Computed values

## wurtzite ZnO in P63mc, Ru on Zn's site, charge 0, spin 2, about Cs symmetry, nucleus: Ru with 4 O at 2.08 to 2.21 Å, part of the defect and with the most spin
PBEsol on HSE06 geometries results
remark: transition-metal guests' couplings missed their lab check; the orbital term is left out, and may be large
¹⁰¹Ru isotropic hyperfine constant: 41.4 MHz
axial component b of the ¹⁰¹Ru hyperfine tensor (A∥ = A_iso + 2b): -7.42 MHz

## 4H-SiC in P63mc, Ru on Si's site, 4H polytype, charge +1, spin 1/2, on the hexagonal site of Si, about C1 symmetry, nucleus: Ru with 4 C at 1.95 to 1.97 Å, part of the defect and with the most spin
DD-PBE0 on HSE06 geometries results
remark: transition-metal guests' couplings missed their lab check; sensitive to the k-mesh; rough, as it's sensitive to the k-mesh; the orbital term is left out, and may be large
¹⁰¹Ru isotropic hyperfine constant: 43.1 MHz
axial component b of the ¹⁰¹Ru hyperfine tensor (A∥ = A_iso + 2b): 25.8 MHz

## monoclinic zirconia in P21/c, Ru at the Zr position (Ru_{Zr}), charge +1, spin 3/2, about C1 symmetry, nucleus: Ru with 6 O at 1.87 to 2.06 Å, part of the defect and with the most spin
DD-PBE0 on HSE06 geometries results
remark: transition-metal guests' couplings missed their lab check; the orbital term is left out, and may be large
¹⁰¹Ru isotropic hyperfine constant: 67.6 MHz
axial component b of the ¹⁰¹Ru hyperfine tensor (A∥ = A_iso + 2b): -2.10 MHz

## rutile titanium dioxide, Ru at the Ti position (Ru_{Ti}), charge +3, spin 1/2, about Cs symmetry, nucleus: Ru with 6 O at 1.74 to 2.13 Å, part of the defect and with the most spin
DFT-HSE06 results
remark: transition-metal guests' couplings missed their lab check; the orbital term is left out, and may be large
¹⁰¹Ru isotropic hyperfine constant: 71.1 MHz
axial component b of the ¹⁰¹Ru hyperfine tensor (A∥ = A_iso + 2b): 32.1 MHz